We ran LAK on r²SCAN geometries on In2O3 (Ia-3) with Ti on 3.12% of the In sites (9.5×10²⁰ cm⁻³) (periodic array of neutral dopants, site beside 6 O, at the undoped r2SCAN lattice, site symmetry 2, no spin-orbit coupling) (remark: not checked against measurements; another form is close in energy, and other methods may prefer it) and found that its relative band velocity at E_F (doped/undoped, with the dopant-array band-folding correction) is 0.96, its retained spectral weight (unfolded band, Fermi surface) is 96 %, its projection of the band onto Ti atoms at the Fermi surface is 1.2 % and its projection of the pristine host band onto the atom the dopant replaces, at the Fermi surface is 1.7 %. When R3m InGaZnO4 with Ca substituted for 6.25% of the Zn atoms (7.7×10²⁰ cm⁻³) (Ga/Zn layer-ordered crystal, periodic neutral dopants, pristine r2SCAN cell, no SOC) is calculated with r2SCAN (remark: not checked against measurements), the doped-to-undoped conduction band velocity ratio at the filling level for one electron per dopant, corrected for supercell band folding is 0.99, the spectral weight of the unfolded conduction band at the hypothetical E_F for n = N_dopant is 98 %, the Ca contribution to the conduction band at the energy reached by filling it with one electron per dopant is 0.2 % and the conduction-band character from the original atom on the dopant site before substitution, at the one-electron-per-dopant Fermi level is 0.5 %. When the monoclinic β polymorph of Ga2O3 (C2/m) with Ga-site In doping (site fraction 8.33%, dopant density 3.2×10²¹/cm³) (ordered array of neutral impurities, 6 nearest-neighbor O, pure host's r2SCAN lattice, spin-orbit coupling neglected) is calculated with LAK on r²SCAN geometries (remark: not checked against measurements), the doped-to-undoped conduction band velocity ratio at the filling level for one electron per dopant, corrected for supercell band folding is 1, the spectral weight of the unfolded conduction band at the hypothetical E_F for n = N_dopant is 98 %, the In contribution to the conduction band at the energy reached by filling it with one electron per dopant is 6.2 % and the conduction-band character from the original atom on the dopant site before substitution, at the one-electron-per-dopant Fermi level is 4.0 %. When InAs (F-43m) with Tl on 3.12% of the In sites (5.6×10²⁰ cm⁻³) (periodic array of neutral dopants, at the undoped r2SCAN+rVV10 lattice, no spin-orbit coupling) is calculated with HSE06 on r²SCAN geometries (remark: not checked against measurements), the doped-to-undoped conduction band velocity ratio at the filling level for one electron per dopant, corrected for supercell band folding is 0.99, the spectral weight of the unfolded conduction band at the hypothetical E_F for n = N_dopant is 95 %, the Tl contribution to the conduction band at the energy reached by filling it with one electron per dopant is 4.5 % and the conduction-band character from the original atom on the dopant site before substitution, at the one-electron-per-dopant Fermi level is 1.9 %. We ran LAK on r²SCAN geometries on P-doped 3C-SiC (F-43m) with 3.12% of the Si sites substituted (1.5×10²¹ cm⁻³) (periodically doped with neutral impurities, r2SCAN cell parameters from before doping, excluding SOC) (remark: not checked against measurements) and found that its relative band velocity at E_F (doped/undoped, with the dopant-array band-folding correction) is 0.99, its retained spectral weight (unfolded band, Fermi surface) is 97 %, its projection of the band onto P atoms at the Fermi surface is 6.0 % and its projection of the pristine host band onto the atom the dopant replaces, at the Fermi surface is 2.3 %. We ran LAK on r²SCAN geometries on Bi-doped Ge (Fd-3m, 2.0×10²⁰ cm⁻³, 0.463 at.% substitutional Bi) (periodic dopants in the neutral charge state, undoped r2SCAN lattice vectors, spin-orbit effects omitted, bottom of the conduction band taken at L) (remark: not checked against measurements) and found that its relative band velocity at E_F (doped/undoped, with the dopant-array band-folding correction) is 0.94, its retained spectral weight (unfolded band, Fermi surface) is 87 %, its projection of the band onto Bi atoms at the Fermi surface is 3.5 % and its projection of the pristine host band onto the atom the dopant replaces, at the Fermi surface is 0.5 %. We ran LAK on r²SCAN geometries on heavily doped GaAs (F-43m) with 3.7% substitution of Ga by Ge ([Ge] = 8.1×10²⁰ cm⁻³) (periodically doped with neutral impurities, r2SCAN cell parameters from before doping, excluding SOC) (remark: not checked against measurements; its carriers are neither clearly free nor bound) and found that its doped-to-undoped conduction band velocity ratio at the filling level for one electron per dopant, corrected for supercell band folding is 0.91, its spectral weight of the unfolded conduction band at the hypothetical E_F for n = N_dopant is 83 %, its Ge contribution to the conduction band at the energy reached by filling it with one electron per dopant is 11 % and its conduction-band character from the original atom on the dopant site before substitution, at the one-electron-per-dopant Fermi level is 2.3 %. We ran LAK on r²SCAN geometries on Si3Ge (P-4m2) with Ga on 12.5% of the Ge sites (1.5×10²¹ cm⁻³) (ordered alloy, periodic array of neutral dopants, at the undoped r2SCAN lattice, no spin-orbit coupling) (remark: not checked against measurements) and found that its relative band velocity at E_F (doped/undoped, with the dopant-array band-folding correction) is 1, its retained spectral weight (unfolded band, Fermi surface) is 83 %, its projection of the band onto Ga atoms at the Fermi surface is 9.6 % and its projection of the pristine host band onto the atom the dopant replaces, at the Fermi surface is 4.2 %. When 2H-phase MoSe2 (P63/mmc) with 12.5% substitution of Ta for Mo (dopant density 2.0×10²¹ cm⁻³) (layered bulk, neutral dopants in a periodic supercell, undoped r2SCAN+rVV10 lattice parameters, without SOC) is calculated with HSE06 on r²SCAN+rVV10 geometries (remark: not checked against measurements), the relative band velocity at E_F (doped/undoped, with the dopant-array band-folding correction) is 1.09, the retained spectral weight (unfolded band, Fermi surface) is 87 %, the projection of the band onto Ta atoms at the Fermi surface is 6.7 % and the projection of the pristine host band onto the atom the dopant replaces, at the Fermi surface is 9.2 %. When 4H-SiC (P63mc) with Al on 6.25% of the C sites (3.0×10²¹ cm⁻³) (periodic array of neutral dopants, site beside 4 Si (hexagonal), at the undoped r2SCAN lattice, site symmetry 3m, no spin-orbit coupling) is calculated with TASK on r²SCAN geometries (remark: not checked against measurements; another form is close in energy, and other methods may prefer it), the band velocity relative to the undoped band's (corrected for the array's band folding, valence band, at the level that one hole per dopant would reach) is 0.76, the unfolded valence-band spectral weight retained at the filling level for one hole per dopant atom is 64 %, the share of the band on Al (valence band, at the level that one hole per dopant would reach) is 0.2 % and the share of the band on the replaced atom before doping (valence band, at the level that one hole per dopant would reach) is 4.6 %. We ran LAK on r²SCAN geometries on heavily doped InP (F-43m) with 1.56% substitution of In by Mg ([Mg] = 3.1×10²⁰ cm⁻³) (neutral dopants in a periodic supercell, lattice constants fixed at the undoped r2SCAN+rVV10 values, without SOC) (remark: not checked against measurements) and found that its relative band velocity at E_F (doped/undoped, with the dopant-array band-folding correction) is 0.97, its retained spectral weight (unfolded band, Fermi surface) is 98 %, its projection of the band onto Mg atoms at the Fermi surface is 0.2 % and its projection of the pristine host band onto the atom the dopant replaces, at the Fermi surface is 0.4 %. When 2H-MoTe2 (P63/mmc) with a substitutional Nb_Mo density of 4.1×10²⁰ cm⁻³ (3.12% of the Mo sublattice) (layered bulk, neutral dopants in a periodic supercell, undoped r2SCAN+rVV10 lattice parameters, without SOC) is calculated with TASK on r²SCAN+rVV10 geometries (remark: not checked against measurements), the relative band velocity at E_F (doped/undoped, with the dopant-array band-folding correction) is 0.99, the retained spectral weight (unfolded band, Fermi surface) is 75 %, the projection of the band onto Nb atoms at the Fermi surface is 5.3 % and the projection of the pristine host band onto the atom the dopant replaces, at the Fermi surface is 2.4 %. We ran r2SCAN on InAs (F-43m) with S on 1.56% of the As sites (2.8×10²⁰ cm⁻³) (periodic array of neutral dopants, at the undoped r2SCAN+rVV10 lattice, no spin-orbit coupling) (remark: not checked against measurements) and found that its relative band velocity at E_F (doped/undoped, with the dopant-array band-folding correction) is 0.97, its retained spectral weight (unfolded band, Fermi surface) is 95 %, its projection of the band onto S atoms at the Fermi surface is 2.2 % and its projection of the pristine host band onto the atom the dopant replaces, at the Fermi surface is 0.6 %. When InAs (F-43m) with S on 3.12% of the As sites (5.6×10²⁰ cm⁻³) (periodic array of neutral dopants, at the undoped r2SCAN+rVV10 lattice, no spin-orbit coupling) is calculated with TASK on r²SCAN geometries (remark: not checked against measurements), the relative band velocity at E_F (doped/undoped, with the dopant-array band-folding correction) is 0.98, the retained spectral weight (unfolded band, Fermi surface) is 93 %, the projection of the band onto S atoms at the Fermi surface is 2.0 % and the projection of the pristine host band onto the atom the dopant replaces, at the Fermi surface is 1.3 %. We ran HSE06 on r²SCAN geometries on SnO2:Mo (P42/mnm, 4.17% of the Sn sublattice, [Mo] = 1.1×10²¹ cm⁻³) (periodically doped with neutral impurities, r2SCAN cell parameters from before doping, excluding SOC) (remark: not checked against measurements) and found that its doped-to-undoped conduction band velocity ratio at the filling level for one electron per dopant, corrected for supercell band folding is 0.95, its spectral weight of the unfolded conduction band at the hypothetical E_F for n = N_dopant is 96 %, its Mo contribution to the conduction band at the energy reached by filling it with one electron per dopant is 0.6 % and its conduction-band character from the original atom on the dopant site before substitution, at the one-electron-per-dopant Fermi level is 2.3 %. We ran TASK on r²SCAN geometries on Fd-3m diamond doped to a level of 2.8×10²¹/cm³ by replacing 1.56% of its C with B (periodically doped with neutral impurities, r2SCAN cell parameters from before doping, excluding SOC) (remark: not checked against measurements) and found that its relative band velocity at E_F (doped/undoped, with the dopant-array band-folding correction) is 0.98, its retained spectral weight (unfolded band, Fermi surface) is 91 %, its projection of the band onto B atoms at the Fermi surface is 4.8 % and its projection of the pristine host band onto the atom the dopant replaces, at the Fermi surface is 1.6 %. We ran HSE06 on r²SCAN geometries on the monoclinic β polymorph of Ga2O3 (C2/m) with Ga-site Si doping (site fraction 4.17%, dopant density 1.6×10²¹/cm³) (periodic supercell, dopant charge state q = 0, site next to 4 O, undoped r2SCAN cell parameters, site point group m, SOC not included) (remark: not checked against measurements) and found that its relative band velocity at E_F (doped/undoped, with the dopant-array band-folding correction) is 1.02, its retained spectral weight (unfolded band, Fermi surface) is 98 %, its projection of the band onto Si atoms at the Fermi surface is 0.8 % and its projection of the pristine host band onto the atom the dopant replaces, at the Fermi surface is 2.0 %. We ran LAK on r²SCAN geometries on heavily doped InAs (F-43m) with 1.56% substitution of As by C ([C] = 2.8×10²⁰ cm⁻³) (neutral dopants in a periodic supercell, lattice constants fixed at the undoped r2SCAN+rVV10 values, without SOC) (remark: not checked against measurements) and found that its relative band velocity at E_F (doped/undoped, with the dopant-array band-folding correction) is 0.98, its retained spectral weight (unfolded band, Fermi surface) is 99 %, its projection of the band onto C atoms at the Fermi surface is 1.2 % and its projection of the pristine host band onto the atom the dopant replaces, at the Fermi surface is 1.1 %. When As-doped Si (Fd-3m, 2.3×10²⁰ cm⁻³, 0.463 at.% substitutional As) (periodically doped with neutral impurities, r2SCAN cell parameters from before doping, excluding SOC) is calculated with r2SCAN (remark: not checked against measurements), the relative band velocity at E_F (doped/undoped, with the dopant-array band-folding correction) is 0.97, the retained spectral weight (unfolded band, Fermi surface) is 96 %, the projection of the band onto As atoms at the Fermi surface is 3.0 % and the projection of the pristine host band onto the atom the dopant replaces, at the Fermi surface is 0.5 %. When 2H-WSe2 (P63/mmc) with a substitutional Ta_W density of 3.2×10²⁰ cm⁻³ (2% of the W sublattice) (layered bulk, neutral dopants in a periodic supercell, undoped r2SCAN+rVV10 lattice parameters, without SOC) is calculated with r²SCAN on r²SCAN+rVV10 geometries (remark: not checked against measurements), the relative band velocity at E_F (doped/undoped, with the dopant-array band-folding correction) is 0.96, the retained spectral weight (unfolded band, Fermi surface) is 82 %, the projection of the band onto Ta atoms at the Fermi surface is 4.8 % and the projection of the pristine host band onto the atom the dopant replaces, at the Fermi surface is 1.4 %. We ran r2SCAN on B-doped Ge (Fd-3m, 2.0×10²⁰ cm⁻³, 0.463 at.% substitutional B) (periodic dopants in the neutral charge state, undoped r2SCAN lattice vectors, spin-orbit effects omitted, bottom of the conduction band taken at L) (remark: not checked against measurements) and found that its relative band velocity at E_F (doped/undoped, with the dopant-array band-folding correction) is 0.99, its retained spectral weight (unfolded band, Fermi surface) is 100 %, its projection of the band onto B atoms at the Fermi surface is 0.4 % and its projection of the pristine host band onto the atom the dopant replaces, at the Fermi surface is 0.5 %. We ran r2SCAN on Si3Ge (space group P-4m2) in which Bi replaces 2.08% of the Si atoms (7.5×10²⁰ cm⁻³) (ordered alloy, periodic array of neutral dopants, site beside 2 Si and 2 Ge, at the undoped r2SCAN lattice, site symmetry mm2, no spin-orbit coupling) (remark: not checked against measurements; another form is close in energy, and other methods may prefer it) and found that its relative band velocity at E_F (doped/undoped, with the dopant-array band-folding correction) is 0.99, its retained spectral weight (unfolded band, Fermi surface) is 87 %, its projection of the band onto Bi atoms at the Fermi surface is 6.7 % and its projection of the pristine host band onto the atom the dopant replaces, at the Fermi surface is 1.5 %. When InGaZnO4 (R3m) with Ta on 11.1% of the Ga sites (1.4×10²¹ cm⁻³) (crystal with Ga and Zn in separate layers, periodic array of neutral dopants, at the undoped r2SCAN lattice, no spin-orbit coupling) is calculated with r2SCAN (remark: not checked against measurements), the relative band velocity at E_F (doped/undoped, with the dopant-array band-folding correction) is 0.98, the retained spectral weight (unfolded band, Fermi surface) is 94 %, the projection of the band onto Ta atoms at the Fermi surface is 2.3 % and the projection of the pristine host band onto the atom the dopant replaces, at the Fermi surface is 2.0 %. When 4H-SiC (P63mc) with a substitutional P concentration of 1.0×10²¹/cm³ (2.08% of C lattice sites) (ordered array of neutral impurities on hexagonal (h) sites, 4 nearest-neighbor Si, pure host's r2SCAN lattice, local symmetry 3m, spin-orbit coupling neglected) is calculated with TASK on r²SCAN geometries (remark: not checked against measurements; another form is close in energy, and other methods may prefer it), the relative band velocity at E_F (doped/undoped, with the dopant-array band-folding correction) is 0.98, the retained spectral weight (unfolded band, Fermi surface) is 97 %, the projection of the band onto P atoms at the Fermi surface is 2.7 % and the projection of the pristine host band onto the atom the dopant replaces, at the Fermi surface is 0.4 %. We ran r2SCAN on heavily doped SiGe (F-43m) with 3.7% substitution of Ge by Ga ([Ga] = 8.7×10²⁰ cm⁻³) (ordered alloy phase, periodic dopants in the neutral charge state, undoped r2SCAN lattice vectors, spin-orbit effects omitted) (remark: not checked against measurements) and found that its relative band velocity at E_F (doped/undoped, with the dopant-array band-folding correction) is 1, its retained spectral weight (unfolded band, Fermi surface) is 94 %, its projection of the band onto Ga atoms at the Fermi surface is 5.3 % and its projection of the pristine host band onto the atom the dopant replaces, at the Fermi surface is 2.2 %. We ran r2SCAN on Si (Fd-3m) with Al on 0.781% of the Si sites (3.9×10²⁰ cm⁻³) (periodic array of neutral dopants, at the undoped r2SCAN lattice, no spin-orbit coupling) (remark: not checked against measurements) and found that its relative band velocity at E_F (doped/undoped, with the dopant-array band-folding correction) is 0.95, its retained spectral weight (unfolded band, Fermi surface) is 88 %, its projection of the band onto Al atoms at the Fermi surface is 2.9 % and its projection of the pristine host band onto the atom the dopant replaces, at the Fermi surface is 0.8 %. When 2H-WSe2 (P63/mmc) with a substitutional Ta_W density of 6.7×10²⁰ cm⁻³ (4.17% of the W sublattice) (layered bulk, neutral dopants in a periodic supercell, undoped r2SCAN+rVV10 lattice parameters, without SOC) is calculated with TASK on r²SCAN+rVV10 geometries (remark: not checked against measurements), the relative band velocity at E_F (doped/undoped, with the dopant-array band-folding correction) is 0.95, the retained spectral weight (unfolded band, Fermi surface) is 81 %, the projection of the band onto Ta atoms at the Fermi surface is 6.6 % and the projection of the pristine host band onto the atom the dopant replaces, at the Fermi surface is 3.1 %. We ran r2SCAN on ZnO (hexagonal, P63mc) with 2.78% Ga occupancy on the Zn site (1.2×10²¹ cm⁻³) (periodically doped with neutral impurities, r2SCAN cell parameters from before doping, excluding SOC) (remark: not checked against measurements) and found that its relative band velocity at E_F (doped/undoped, with the dopant-array band-folding correction) is 1, its retained spectral weight (unfolded band, Fermi surface) is 98 %, its projection of the band onto Ga atoms at the Fermi surface is 2.1 % and its projection of the pristine host band onto the atom the dopant replaces, at the Fermi surface is 1.2 %. When heavily doped InAs (F-43m) with 3.7% substitution of As by Si ([Si] = 6.6×10²⁰ cm⁻³) (neutral dopants in a periodic supercell, lattice constants fixed at the undoped r2SCAN+rVV10 values, without SOC) is calculated with LAK on r²SCAN geometries (remark: not checked against measurements), the relative band velocity at E_F (doped/undoped, with the dopant-array band-folding correction) is 1, the retained spectral weight (unfolded band, Fermi surface) is 88 %, the projection of the band onto Si atoms at the Fermi surface is 6.4 % and the projection of the pristine host band onto the atom the dopant replaces, at the Fermi surface is 2.7 %. We ran r2SCAN on 4H-SiC (P63mc) with a substitutional N concentration of 1.0×10²¹/cm³ (2.08% of Si lattice sites) (ordered array of neutral impurities on hexagonal (h) sites, 4 nearest-neighbor C, pure host's r2SCAN lattice, local symmetry 3m, spin-orbit coupling neglected) (remark: not checked against measurements; another form is close in energy, and other methods may prefer it) and found that its doped-to-undoped conduction band velocity ratio at the filling level for one electron per dopant, corrected for supercell band folding is 0.97, its spectral weight of the unfolded conduction band at the hypothetical E_F for n = N_dopant is 93 %, its N contribution to the conduction band at the energy reached by filling it with one electron per dopant is 3.6 % and its conduction-band character from the original atom on the dopant site before substitution, at the one-electron-per-dopant Fermi level is 1.5 %. When 3C-SiC (F-43m) with Al on 3.12% of the Si sites (1.5×10²¹ cm⁻³) (periodic array of neutral dopants, at the undoped r2SCAN lattice, no spin-orbit coupling) is calculated with HSE06 on r²SCAN geometries (remark: not checked against measurements), the relative band velocity at E_F (doped/undoped, with the dopant-array band-folding correction) is 0.96, the retained spectral weight (unfolded band, Fermi surface) is 87 %, the projection of the band onto Al atoms at the Fermi surface is 2.8 % and the projection of the pristine host band onto the atom the dopant replaces, at the Fermi surface is 0.9 %. When Sr-substituted InGaZnO4 (R3m, 25% of the Zn sublattice, 3.1×10²¹ cm⁻³) (Ga/Zn layer-ordered crystal, periodic neutral dopants, pristine r2SCAN cell, no SOC) is calculated with HSE06 on r²SCAN geometries (remark: not checked against measurements), the doped-to-undoped conduction band velocity ratio at the filling level for one electron per dopant, corrected for supercell band folding is 1, the spectral weight of the unfolded conduction band at the hypothetical E_F for n = N_dopant is 90 %, the Sr contribution to the conduction band at the energy reached by filling it with one electron per dopant is 1.1 % and the conduction-band character from the original atom on the dopant site before substitution, at the one-electron-per-dopant Fermi level is 2.0 %.